diamond cubic silicon in Fd-3m, complex formed by an interstitial Li atom and a substitutional Au atom (Li_i–Au_Si), charge +1, spin 3/2, about C3v symmetry, nucleus: Si with 3 Si at 2.35 to 2.38 Å, 1 Au at 2.47 Å and 1 Li at 2.77 Å, 2.47 Å from the atom with the most spin, mean of 3 alike
functional: DD-PBE0 on HSE06 geometries
remark: the ground state is unsure
net spin on the atom (in its Voronoi cell): 0.245 electrons